Computed values

We ran PBEsol on ordered Ba₀.₅Ca₀.₅(100) (P4/nmm, #129) (9.3 Å film) and found that its E_surf is 0.44 J/m2. When MoTa₄(0001) (R-3m, #166) (14.1 Å film) is calculated with PET-MAD-S 1.6 (machine-learned potential), the E_surf is 3.53 J/m2.